DFT results

r2SCAN meta-GGA predicts that the (001) surface of Hf2N2S (Immm) (ending in half a plane of S over Hf) has a surface energy σ of 1.05 J/m2. r2SCAN meta-GGA predicts that the (101̄1) surface of hexagonal lanthanum indium oxide (LaInO₃) (P6₃/mmc) (outermost layer a half layer of La, subsurface 2 O) has a surface energy σ of 0.95 J/m2. r2SCAN+U predicts that the (10-1) surface of SrAg2NiF6 (P21/c) (ending in F over F, F and Ag) has a surface energy σ of 0.56 J/m2. r2SCAN meta-GGA predicts that the (001) surface of orthorhombic ErZn₂ (Imma) (outermost layer 2 Zn, subsurface Er) has a surface energy σ of 1.56 J/m2. r2SCAN meta-GGA gives the (111) surface of tetragonal dipalladium silicide (Pd₂Si) (P4/nmm) (outermost layer Si, subsurface Pd) a surface energy σ of 1.26 J/m2. r2SCAN meta-GGA gives the (010) surface of monoclinic AgAuP₃ (C2/m) (outermost layer a half layer of Ag, subsurface 2 P) a surface energy σ of 0.69 J/m2. r2SCAN meta-GGA predicts that the (110) surface of orthorhombic TmPdGa₂ (Cmcm) (outermost layer 2 Ga, subsurface Pd) has a surface energy σ of 1.59 J/m2. r2SCAN meta-GGA predicts that the (101̄0) surface of hexagonal pentacopper silicide (Cu₅Si) (P6̄2m) (outermost layer a half layer of CuSi, subsurface 2 Cu) has a surface energy σ of 1.51 J/m2. r2SCAN meta-GGA gives the (110) surface of orthorhombic Cu₂Si (Immm) (outermost layer Cu₂Si, subsurface Cu₂Si) a surface energy σ of 0.66 J/m2. r2SCAN meta-GGA gives the (110) surface of L12 Ni₃Sn (outermost layer a half layer of Ni, subsurface NiSn) a surface energy σ of 1.86 J/m2. r2SCAN meta-GGA predicts that the (100) surface of tetragonal Pt₅AlP (P4/mmm) (outermost layer a half layer of Pt₂Al, subsurface Pt₃P) has a surface energy σ of 1.86 J/m2. r2SCAN meta-GGA gives the (110) surface of EuPt2 (Fd-3m) (ending in half a plane of Pt over EuPt) a surface energy σ of 1.49 J/m2. r2SCAN meta-GGA predicts that the (110) surface of tetragonal FeCo₃Ga₂ (P4/mmm) (outermost layer FeCo₃Ga₂, subsurface FeCo₃Ga₂) has a surface energy σ of 1.87 J/m2. r2SCAN meta-GGA predicts that the (110) surface of cubic rubidium cadmium trifluoride (outermost layer a half layer of F, subsurface RbCdF) has a surface energy σ of 0.53 J/m2. r2SCAN meta-GGA predicts that the (101) surface of Cu2BeGeSe4 (I-42m) (ending in half a plane of Be over Se) has a surface energy σ of 0.54 J/m2. r2SCAN meta-GGA predicts that the (110) surface of cubic BaF2 (Fm-3m) (ending in half a plane of BaF2 over BaF2) has a surface energy σ of 0.46 J/m2. In the lab, BaF2 (Fm-3m) shows a surface energy of 0.28 J/m² (experimental). r2SCAN+rVV10 gives the (110) surface of cubic Pb₃SnTe₄ (Pm3̄m) (outermost layer a half layer of Pb₂Te₂, subsurface PbSnTe₂) a surface energy σ of 0.42 J/m2. r2SCAN meta-GGA gives the (100) surface of NbPt (Pmma) (ending in NbPt over NbPt) a surface energy σ of 2.28 J/m2. r2SCAN+rVV10 gives the (100) surface of tetragonal BaSc₂Bi₂S (P4/mmm) (outermost layer a half layer of ScBi₂, subsurface BaScS) a surface energy σ of 0.79 J/m2. r2SCAN meta-GGA predicts that the (110) surface of orthorhombic Mn₂SnS₄ (Cmmm) (outermost layer a half layer of Mn, subsurface 2 S) has a surface energy σ of 0.54 J/m2. r2SCAN meta-GGA predicts that the (101) surface of chalcopyrite copper iron disulfide (outermost layer a half layer of S, subsurface Fe, S and Cu) has a surface energy σ of 0.95 J/m2. r2SCAN+rVV10 predicts that the (10-1) surface of Sr2ZnBiP (P21/m) (ending in Bi over Sr) has a surface energy σ of 0.59 J/m2. r2SCAN meta-GGA gives the (100) surface of tetragonal Sc₃RuGa₂ (P4/mmm) (outermost layer a half layer of Sc, subsurface RuGa₂) a surface energy σ of 1.87 J/m2. r2SCAN+rVV10 predicts that the (101) surface of tetragonal Ba₄P₂O (I4/mmm) (outermost layer a half layer of BaO, subsurface Ba) has a surface energy σ of 0.55 J/m2. r2SCAN+U gives the (011̄2) surface of rhombohedral CoSn(BO₃)₂ (R3̄) (outermost layer a half layer of B₂O₂, subsurface 2 O) a surface energy σ of 1.04 J/m2. r2SCAN meta-GGA predicts that the (001) surface of rankinite (tricalcium disilicate) (outermost layer O, subsurface Ca and SiO₂) has a surface energy σ of 0.96 J/m2. r2SCAN+rVV10 gives the (010) surface of triclinic Y₆RuI₁₀ (P1̄) (outermost layer I, subsurface I and YI) a surface energy σ of 0.17 J/m2. r2SCAN meta-GGA predicts that the (012̄) surface of triclinic Gd₄Zr₃O₁₂ (P1̄) (outermost layer 2 O, subsurface O) has a surface energy σ of 0.92 J/m2. r2SCAN meta-GGA gives the (111) surface of MgCu2-type BaPt₂ (outermost layer a half layer of Pt, subsurface Ba) a surface energy σ of 0.90 J/m2. r2SCAN meta-GGA gives the (101) surface of tetragonal CuGaAl₄Se₈ (P4̄2m) (outermost layer 2 Se, subsurface 2 Al) a surface energy σ of 0.61 J/m2. r2SCAN meta-GGA predicts that the (110) surface of cubic Nb₃Al₂N (P4₁32) (outermost layer 2 Nb, subsurface 2 Al) has a surface energy σ of 2.31 J/m2. r2SCAN meta-GGA predicts that the (101) surface of tetragonal Sr₂Ca₂P₂O (I4/mmm) (outermost layer a half layer of CaO, subsurface Sr) has a surface energy σ of 0.92 J/m2.